First-principles data

compound  symmetry  system  theory  remark  result
monoclinic HfO2  P21/c  C on O's site next to interstitial H, on the O site with 3 Hf neighbours at a mean 2.08 Å, net spin 0 μB at charge +3 and 1 μB at charge +2, in a metastable form at charge +2  HISS  it has rearranged away from the named sites; one charge is never the lowest (negative U); such values missed their lab check  relaxation energy (charge +3, from the geometry of charge +2) 1.32 eV; Huang Rhys factor (charge +3, from the geometry of charge +2) 44; effective phonon energy (charge +3, along the +3/+2 configuration coordinate) 26 meV; relaxation energy (charge +2, from the geometry of charge +3) 1.10 eV; Huang Rhys factor (charge +2, from the geometry of charge +3) 34; effective phonon energy (charge +2, along the +3/+2 configuration coordinate) 26 meV
bcc Mo(100) roughened by 0.75 monolayer of its own atoms on random lattice sites  -  averaged over 2 independent structures, in-plane cell area 159 Å²  LAK + Boltzmann transport  the same calculation in r2SCAN missed its lab check; the bare face reconstructs in this cell  diffuseness 1 - p of electron scattering (share of drift momentum lost, 0 if specular) 0.838; added resistivity times thickness per surface of a thick film 11.27 μΩ cm nm
dissociation of adsorbed SiCl into adsorbed Cl and adsorbed Si on the Si-terminated NbSi₂(101̄2) surface  -  -  r²SCAN+rVV10//rev-vdW-DF2  not checked against measurements  reaction energy (each species adsorbed separately) -0.10 eV
Pca2₁ Hf₀.₅Zr₀.₅O₂ with 3.12% Ba on cation sites, compensated by vacancies on 1.56% of O sites  -  one Zr₁₆Hf₁₅BaO₆₃ quasi-random supercell as a single-domain (111) film, equibiaxial strain of -2%, Voigt axes set with 1 on the long axis and 3 on the polarization vector counted from the fluorite structure  r²SCAN+rVV10  not checked against measurements  elastic constant C44 93 GPa; elastic constant C55 97 GPa; elastic constant C66 128 GPa
amorphous In-Ga-Zn oxide (In:Ga:Zn = 4:1:1)  -  O atom (neighbours Ga at 1.82 Å (which has 4 O), In at 2.06 Å (4 O), In at 2.08 Å (6 O)), defect-free, quenched sample 2, 1 eV broadening, energy scale calibrated to ZnO's measured peak  r²SCAN with a full core hole  not checked against measurements; a learned potential made the glass  peak cross-section of the O K-edge absorption (1st of 3 peaks) 0.97 Mb; peak cross-section of the O K-edge absorption (2nd of 3 peaks) 1.04 Mb; peak cross-section of the O K-edge absorption (3rd of 3 peaks) 0.44 Mb
the gas-phase protolysis TiCl4 + H2O2 → Ti(OOH)Cl3 + HCl  -  -  ωB97M-V//ωB97X-D3(BJ)  this method missed its lab check on activation energies  activation enthalpy at 298 K (from separated reactants, singlet path) 25.7 kJ/mol
α-AlF₃(011̄2), six-coordinated site  -  ligand transfer F* + Hhfac → hfac* + HF, which hands hfac to a top Al atom (originally bonded to 6 F), 1.92 nm² surface cell  RPBE//r²SCAN+rVV10  not checked against measurements  adsorption energy before reaction (negative if bound) -0.32 eV; reaction energy (from the separated reactants to the separated products) 0.16 eV; reaction energy (from the separated reactants to the adsorbed products, before desorption) -0.25 eV; desorption energy of the gaseous product 0.41 eV; reaction energy (from the separated reactants to the separated products, in the surface's lowest form found) 0.38 eV
AlN  -  defect pair of B incorporated on the Al sublattice and a vacancy on the N sublattice, charge -1, atom: N with 1 B at 1.55 Å and 3 Al at 1.90 to 1.94 Å, 1.5 Å from the defect  HSE06 ΔSCF on r²SCAN geometries  such values missed their lab check  core-level N 1s binding-energy shift (relative to the perfect crystal) 0.02 eV
VRh₃  Pm3̄m, no. 221  r2SCAN-relaxed structure  r²SCAN with spin–orbit coupling + Boltzmann transport with a constant mean free path  the same calculation in r2SCAN missed its lab check  apparent carrier density from the size of the mean Hall coefficient at 295 K 9.02 ×10²² cm⁻³; Hall mobility at 295 K per nm of mean free path 0.739 cm²/(V s)
amorphous In-Ga oxide (In:Ga = 3:1)  -  O atom (bonded to 3 In and 1 Ga; 2.94 Å from the defect) at interstitial H (charge +1; as a hydroxyl; nearest metals In at 2.6 Å, In at 2.7 Å, In at 2.8 Å, In at 2.9 Å and In at 3.0 Å)  DFT-r2SCAN  not checked against measurements; a learned potential made the glass; includes a lasting rearrangement of the glass; without the cell's charged background, about 0.2 eV higher per unit of positive charge; with the core hole its sign may differ  initial-state O 1s binding-energy shift (relative to its element's mean in the defect-free film) 0.51 eV; initial-state O 1s binding-energy shift (relative to the same atom without the defect) 0.22 eV
the gas-phase dissociative electron attachment e⁻ + RhCp(PF3) → Rh(PF3) + Cp⁻  -  -  r²SCAN-D4//ωB97X-D3(BJ)  not checked against measurements; a ground state's spin is unsure  thermochemical threshold energy at 0 K 1.27 eV
Y-for-Al substitution at the (213̄0) 180° domain wall of wurtzite-structure AlN  -  IDB* inversion domain boundary, kinks every 2½ unit cells, wall step by motion of these kinks, defect charge 0, 1 defect per 123 Å² of wall  LDA on r²SCAN+rVV10 geometries  not checked against measurements  binding energy to the wall (positive if they attract) 0.105 eV; size of its energy difference between the two domains 0.000 eV
the aqueous conversion of [GaF3(OH)(H2O)2]⁻ (octahedral, singlet) to [GaF3(OH)]⁻ (tetrahedral, singlet)  -  balanced by liquid water  r²SCAN-D4/SMD//B3LYP-D4 with no outer waters  not checked against measurements  standard Gibbs energy change at 25 °C -29.2 kJ/mol
Si(111):H with one H per top Si  -  etch step (*Si)SiHF2 + HF(g) → *SiH + SiHF3(g) (HF breaking the last Si-Si back bond), 1.15 nm² surface cell  r²SCAN+rVV10  -  zero-point correction to the activation barrier (from the adsorbed state) -0.11 eV; zero-point correction to the transition-state energy (relative to the separated reactants) -0.05 eV; zero-point correction to the adsorption energy before reaction 0.06 eV; zero-point correction to the reaction energy (from the separated reactants to the separated products) 0.02 eV
InAs  -  Au incorporated on the In sublattice, growth conditions chosen to minimise the dopant's formation energy, chemical potentials of 0 eV (Au) and -0.69 eV (In) referenced to the elements  r²SCAN+rVV10 with HSE06 band edges  not checked against measurements  formation energy with Fermi level at valence band top (charge 0) 1.71 eV; formation energy with Fermi level at valence band top (charge -1) 2.06 eV; formation energy with Fermi level in mid gap 1.71 eV
corundum (Al₂O₃)  -  Ir incorporated on the Al sublattice, total magnetization (μB): 1 for q = -3, 0 for q = -4  HISS + one-dimensional multiphonon theory with HSE06 coupling  one charge is never the lowest (negative U); an unsure charge correction; one vibration describes it poorly; the repulsion is overstated; such values missed their lab check badly, and real capture can be far faster  direct multiphonon capture cross-section at 300 K (electron capture at charge -3) 5.4e-19 cm²
an isolated pair of neutral Sr and Ta atoms  -  lowest electronic state found, positive if the Ta end is positive  scalar-relativistic r²SCAN  -  dipole moment (1.4 Å apart) -0.72 D; dipole moment (1.5 Å apart) -1.02 D; dipole moment (1.6 Å apart) -1.50 D; dipole moment (1.8 Å apart) -5.20 D; dipole moment (2 Å apart) -4.98 D; dipole moment (2.2 Å apart) -4.46 D
clean TaC(100) surface with an adsorbed Ir_3 cluster  -  adsorption only, no surface reaction  DFT-PBEsol  the same calculation in r2SCAN+rVV10 missed its lab check  energy of the heaped or upright form less the flat-lying form 1.34 eV
decomposition of adsorbed CH₃CCH₂ to adsorbed CH₃ and adsorbed CH₂C on N/Ti-terminated TiN(100)  -  -  harmonic transition-state theory on optB88-vdW//rev-vdW-DF2  the same calculation in rev-vdW-DF2 missed its lab check on barriers  log10 of the forward rate constant in s⁻¹ (200 °C) -4.1; log10 of the forward rate constant in s⁻¹ (300 °C) -1.3; log10 of the forward rate constant in s⁻¹ (400 °C) 0.6; log10 of the backward rate constant in s⁻¹ (300 °C, per site at unit coverages) 5.4
amorphous InGaZnO₄ generated with a cooling rate of 270 K/ps  -  Zn atom (bonded to 4 O at 1.91 to 2.09 Å), quenched sample no. 5, free of defects  LAK on r²SCAN geometries  such values missed their lab check; a learned potential made the glass  quadrupole coupling C_Q of ⁶⁷Zn 25.1 MHz
D019 WIr3  P63/mmc  r2SCAN structure  r²SCAN with spin–orbit coupling + Boltzmann transport with a constant mean free path  the same calculation in r2SCAN missed its lab check  apparent carrier density from the size of the mean Hall coefficient at 295 K 18.0 ×10²² cm⁻³; Hall mobility at 295 K per nm of mean free path 0.303 cm²/(V s)
a free-standing (100) film of 6 cation layers cut from brookite (Pbca) TiO2  -  indexed on a 9.2 × 5.4 × 5.1 Å cell, with 1 × (O added as a peroxide) on each face per 28 Å² cell  PBEsol on r²SCAN+rVV10 geometries  not checked against measurements; these methods wrongly put other TiO2 phases below rutile  energy relative to the bulk rutile (P42/mnm) phase and free O2 at 0 K 296.2 meV per cation; energy of the crystal that it was cut from relative to the bulk rutile (P42/mnm) phase -41.9 meV per cation
monoclinic P21/c Hf₀.₅Zr₀.₅O₂ with 6.25% anion-site N doping and 3.12% of O sites vacant for charge compensation  -  cell and ions relaxed to zero stress, single Hf₁₆Zr₁₆O₅₈N₄ SQS cell  DFT (LDA)  not checked against measurements  shortest edge of the pseudocubic cell 5.093 Å; middle edge of the pseudocubic cell 5.147 Å; longest edge of the pseudocubic cell 5.255 Å
Ruddlesden-Popper-type Ca₄Sn₃O₁₀  -  SG P21/c, stress = 0, ideal RP axes a ≤ b  DFT (LDA)  the same calculation in PBEsol on the r2SCAN+rVV10 structure missed its lab check; the Ruddlesden-Popper cell can't hold tilts that may lower it  optical permittivity along a 4.14; optical permittivity along b 4.14; optical permittivity along c 4.08